1. cadmium vanadium fluoride CdV7F16 in Immm, (100) surface: r²SCAN+U VBM depth below vacuum 4.24 eV
2. CaFe4(AsO4)2(SO4)4 in P1, neutral oxygen-site vacancy, μ_O at the O-rich limit: r²SCAN+rVV10 formation energy 2.06 eV